First-principles data

* amorphous InGaZnO4 of low density (5.53 g/cm³), Zn atom (bonded to 4 O at 1.91 to 2.03 Å), defect-free, quenched sample 2: HSE06 on r²SCAN geometries (remark: such values missed their lab check; a learned potential made the glass) quadrupole coupling C_Q of ⁶⁷Zn 19.3 MHz